Al2STe2 in Imm2, No. 44 by PET-OMAD-S (machine-learned potential) => bulk modulus 25 GPa